At the r²SCAN+rVV10 level, initially clean InP(110) after adsorption of 4.1 N atoms per nm² (cell area 1.47 nm²) (remark: a rebuilt layer, which a real surface needn't reach) shows a number of back bonds broken in the simulation cell of 10.
At the DFT-PBEsol level, the band of the C-H stretch of CH bonded to two C and Ir (4 modes per cell) at the reacting site after the step O-H* + Ir(MeCp)(chd) → O-Ir(chd)* + MeCpH (chd = 1,3-cyclohexadiene) on hydroxylated (101) face of α-cristobalite SiO2 with 4.9 OH nm⁻² present as single silanols (simulation cell of 1.6 nm²) (remark: the product may have lower forms) shows a mean bond length ⟨r⟩ of the stretching bonds of 1.097 angstrom.
According to LAK on r²SCAN geometries, an O atom (bonded to 1 In and 2 Ga; 2.92 Å from the defect) at interstitial H (charge +1; as a hydroxyl; nearest metals In at 2.5 Å, In at 2.7 Å, In at 2.9 Å, In at 3.2 Å and In at 3.3 Å) in amorphous In-Ga oxide (In:Ga = 3:1) (remark: such values missed their lab check; a learned potential made the glass) has an oxygen-17 quadrupolar coupling C_Q of 5.54 MHz.
At the r²SCAN+rVV10 level, a 3-atom Zn cluster on bare TiC(100) (unreacted with the surface) (remark: this method missed its lab check) shows a relative energy of the upright or heaped isomer with respect to the flat-lying isomer of 0.33 eV.
At the optB88-vdW//rev-vdW-DF2 level, the surface reaction CF2C(O)CHC(CF)O* → CC(O)CHC(CF2)O* + F* over η2-CuAl(001) (Al/Cu termination, b < c < a setting) (remark: the same calculation in rev-vdW-DF2 missed its lab check) shows an activation energy (Ea) relative to the adsorbed reactant state of 0.42 eV.
At the PBEsol ΔSCF on r²SCAN geometries level, the Si_{Ge}-As_{Ge} associate in rutile GeO2 (charge -1, atom: As with 6 O at 2.02 to 2.05 Å, part of the defect) (remark: such values missed their lab check) shows an As 3d binding energy minus that of arsenic substituting for germanium in charge state +1 of -2.59 eV.
At the RPBE level, Si segregant at the coincidence interface between Mo(110) and β-Si3N4(0001) (one impurity atom per 1.05 nm², near-coincidence match of 15:2 surface cells, in-plane rotation 19.5°, misfit accommodated by straining Si3N4 3.6% and 1.5%) (remark: the same calculation in r2SCAN missed its lab check; an idealized interface, with no sites tried inside the Si3N4; the fracture surfaces are metastable; the parted face has a broken bond, near which the guest sits; includes a transfer of charge that parted faces wouldn't have) shows an effect of solute on work of separation, per solute atom, Rice-Wang (positive = cohesion-enhancing, negative = embrittling), Si3N4-side fracture surface carrying the solute of -0.35 eV.
According to HSE06 on r²SCAN+rVV10 geometries, antipolar o-HfO2 (Pbca) with 6.25% Sc cation substitution compensated by 1.56% vacancies on the O sublattice (coherent with the (001) plane of the polar phase at +3% biaxial strain, in its own most stable orientation, one SQS supercell (Hf30Sc2O63)) (remark: not checked against measurements) has a computed band-gap energy (counting any defect levels) of 5.19 eV.
According to DD-PBE0 on HSE06 geometries, the N_{O}-N_{O} associate in hexagonal La2O3 in No. 164 (charge +1, spin 1/2, on the O site with 6 La at a mean 2.73 Å and the O site with 4 La at a mean 2.39 Å, about Cs symmetry, nucleus: La with 6 O at 2.35 to 2.78 Å and 1 N at 2.65 Å, 2.65 Å from the atom with the most spin) (remark: this charge is never the stable one; the isotropic part lacks core polarization) has a ¹³⁹La isotropic hyperfine coupling constant of 59.2 MHz and a lanthanum-139 axial hyperfine parameter b (with A∥ = a + 2b) of 13.5 MHz.
According to HSE06-D3(BJ)//r²SCAN+rVV10, the reaction NiCl2* + pyridine(g) → NiCl2(py)* (py = pyridine) at a top Ni atom (originally bonded to 5 O) on NiO (100) surface, no adsorbates (cell area 1.38 nm²) (remark: not checked against measurements) has a reaction energy of the ligand's uptake of -1.40 eV.
At the r²SCAN + Kubo-Greenwood on PBEsol geometries level, randomly placed Cu atoms on Co sites in CoSi2 in Fm-3m (5.8 per 100 lattice sites, or 17% of the Co sites, atoms at rest, averaged over directions) (remark: the extrapolation to zero broadening is over 20% unsure) shows a residual resistivity ρ0 of 8.5 uOhm cm and a ratio of residual resistivity ρ0 to defect content of 1.5 μΩ cm per % of sites.
According to DD-PBE0 on HSE06 geometries, Au on Ga's site in zinc-blende GaAs in F-43m (charge 0, spin 1, about C3v symmetry, nucleus: Ga with 4 As at 2.43 to 2.45 Å, 4.12 Å from the atom with the most spin, mean of 3 alike) (remark: the ground state is unsure; sensitive to the k-mesh) has a local spin population from Voronoi analysis of 0.003 electrons.
According to DD-PBE0 on HSE06 geometries, a Mg_{Ge} center in diamond-cubic Ge in No. 227 (at the measured lattice, charge -1, spin 1/2, about Cs symmetry, nucleus: Ge with 3 Ge at 2.42 to 2.44 Å and 1 Mg at 2.51 Å, 4.17 Å from the atom with the most spin, mean of 2 alike) (remark: not fully relaxed; probably depends on the cell's size; sensitive to the k-mesh) has a local spin population from Voronoi analysis of 0.029 electrons.
According to DFT-r2SCAN, an O atom (bonded to 2 In and 2 Zn; 3.23 Å from the defect) at an O vacancy holding two H (charge +2; as one H on metal and a hydroxyl; the missing O was bonded to 3 In and 1 Zn; nearest metals In at 2.2 Å, In at 2.4 Å, Zn at 2.5 Å, In at 3.1 Å and In at 3.2 Å) in amorphous oxide with a metal composition of In:Ga:Zn = 1:3:6 (remark: such values missed their lab check; a learned potential made the glass) has an oxygen-17 quadrupolar coupling C_Q of -2.43 MHz and an asymmetry parameter η of the electric field gradient tensor of 0.87.
According to r²SCAN on r²SCAN+rVV10 geometries, a Cr atom (in C5CrO5; bonded to 5 C, and to O of the surface) of the adsorbed product of the step Cr(CO)6 → Cr(CO)5* + CO on hydroxylated α-Al2O3(0001) slab carrying 15.3 bridging OH groups per square nanometer of surface (at a coverage of 0.73/nm²) (remark: the product may have lower forms) has a ground-state Bader charge of Cr of 1.25 e, a final-state Bader charge of Cr, including the core-hole charge of 1.06 e and a number of electrons gained by the adsorbate on core-hole formation from Bader analysis, which overestimates the charge transfer of 0.17.
At the rev-vdW-DF2//r²SCAN+rVV10 level, the etch step CH3Cl(g) → CH3 (near the surface, with no covalent bond to it) + Cl (on 3 Mo) (CH3Cl breaking its C-Cl bond) on MoS2 monolayer missing one top S in every 16 (in-plane cell area of 1.40 nm²) (remark: not checked against measurements) shows an Ea (from the adsorbed state) of 0.65 eV, a relative TS energy (separated reactants = 0) of 0.37 eV, a back-reaction barrier of -0.12 eV and a ΔE‡_overall (maximum of Ej − Ei with state j after state i) of 0.77 eV.
At the TASK level, an O vacancy in the interfacial region between Al2O3 and the As-terminated In0.5Ga0.5As(001) substrate (1.8 Å into amorphous Al2O3 from interface 1, the upper As-terminated In0.5Ga0.5As(001) face against Al2O3) (remark: one site in one model; shallow levels aren't counted) shows a stable charge from the valence band maximum to the conduction band minimum of In0.5Ga0.5As of 0.00 e.
According to DFT-r2SCAN, the Mg_{Si}-C_{Si} associate in 4H-CSi (ground-state structure at each charge state q) (remark: not checked against measurements) has a minimum eigenvalue of the elastic dipole tensor P(q = -2), electron chemical potential at the VBM (positive for a defect that expands the host) of -6.6 eV, an intermediate principal double-force moment of the defect (elastic dipole, positive = expansive), charge -2, Fermi level at the top of the valence band of -2.1 eV and an elastic dipole tensor, max. principal value (q = -2, EF at VBM, > 0 for expansion) of 0.7 eV.
At the r²SCAN+rVV10 level, the reaction Al* + 3 F* + 2 PEt3(g) → AlF3(PEt3)2(g) at the added Al atom (originally bonded to 5 F) on α-AlF3(01-12) with one added AlF3 unit (1.92 nm² cell) (remark: not checked against measurements) shows an energy of the overall reaction per atom removed of 1.04 eV.
According to LDA on r²SCAN+rVV10 geometries, a freestanding (010)-oriented ZrO2 thin film 6 cation layers thick, cut from the ferroelectric orthorhombic Pca2_1 phase (polar axis: c, surface substitution: one O by 2 F, substitutions per face: 1, cell area: 27 Å²) (remark: not checked against measurements; the bare film is only metastable) has a ΔE_rxn per O exchanged for 2 F (clean-slab reference, HF consumed, H2O formed, negative if favored) of -2.563 eV.
According to r²SCAN+rVV10 with HSE06 band edges, a Be_{Al} center in cubic In3AlAs4 (indium aluminum arsenide) in No. 215 (chemically ordered alloy, growth conditions giving the lowest formation energy, Δμ(Be) = -0.11 eV, Δμ(Al) = -0.92 eV with respect to elemental Be and Al) (remark: not checked against measurements) has a charge-state -1 formation energy (EF at the VB maximum) of 0.84 eV and a defect formation energy E^f for a mid-gap Fermi level of 0.32 eV.
According to TASK on r²SCAN+rVV10 geometries, a shorted capacitor of polar (Pca21) Hf0.5Zr0.5O2 (001) between Ta-ended TaN(111) electrodes (8 cation planes thick, ordered alloy, rock-salt TaN strained to fit the film, abrupt single-domain model, polarization counted from cubic fluorite, with 1/2 O removed for each outermost cation at its top interface) (remark: not checked against measurements; an electrode reconstructed) has an up-minus-down polarization difference in n-type SBH, averaged over both electrodes of -0.91 eV.
According to HISS, the V_{O}-Sn_{In} associate in bixbyite In2O3 in No. 206 (In site type: 6 × O at mean 2.19 Å, spin polarization 1 μB at q = +2 and 0 μB at q = +1) (remark: one charge is never the lowest (negative U); the pair isn't bound at some charges; such values missed their lab check) has a vertical photoionisation energy for electron release from charge state +1 of 1.95 eV.
According to optB88-vdW//rev-vdW-DF2, the reaction MoO2Cl2* → MoO2Cl* + Cl* on Si-terminated Mo3Si(110) precovered with 5.9 I per nm² (1.35 nm² cell) (remark: the same calculation in rev-vdW-DF2 missed its lab check on clean surfaces' barriers; the barrier may be far too high, as the path may not begin at the reactant's lowest pose; the layer rearranges into a higher form than its reference, and a lower one may exist; it binds differently on the clean surface) has a change in transition-state energy from the clean surface, with both energies relative to the gas of 3.06 eV.